Computed values

one Pt atom on free-standing single-layer 1H-MoS₂ with 3 vacant S columns around one ring | HSE06+rVV10 on r2SCAN+rVV10 geometries (remark: not checked against measurements; assumes that the spin changes freely; leaving the opening costs more) | ΔE‡ for passage through the sheet, relative to the landing site: 0.82 eV
hydroxyl-covered monoclinic HfO₂(1̄11) with OH densities of 2.3 nm⁻² (terminal) and 2.3 nm⁻² (bridging), surface Hf atom (bonded to 6 O, and to F of the adsorbate; 1.7 Å below the adsorbate-free surface's top heavy atom; one of 2 alike) beside reacted ClF3 (split into ClF2 (on Hf) and F (on Hf)), adsorption density 0.76 nm⁻² | HSE06 ΔSCF on r2SCAN+rVV10 geometries (remark: its lab check passed, but had no case like this; its calibration, in a metal, may not carry over; other products may be lower; less sure for a transition metal in a compound) | Hf 4f7/2 binding energy (referenced to the vacuum level of the adsorbate-free surface, calibrated to one measured line): 21.49 eV
thermal ALD of Mo on Mo(110) from Mo((CH3)3CN)2Cl2, then CH3CH2I, then H2, doses: 10 Pa for 2 s then 100 Pa for 10 s then 100 Pa for 10 s, with 5 s purges | a mean-field microkinetic model on rev-vdW-DF2 (worse than guessing on published processes) (remark: this model missed its lab check; the model has no sink for the precursor's carbon, so any that stays limits growth; no growth of Mo, with solid C favoured; that may be false, as this functional puts deposition too far uphill) | net growth per cycle (GPC) of Mo at 100 °C: 0.00 atoms/nm²
monoclinic ZrO₂, Cᵢ, charge +3, spin 1/2, about C1 symmetry, nucleus: O with 1 C at 1.39 Å and 3 Zr at 2.26 to 2.32 Å, 1.39 Å from the atom with the most spin | r2SCAN on HSE06 geometries (remark: this charge is never the stable one; in a test radical the isotropic part was over 25% off the all-electron value) | isotropic part of the ¹⁷O hyperfine tensor: -29.9 MHz | ¹⁷O anisotropic hfi parameter (A∥ − a)/2: -13.5 MHz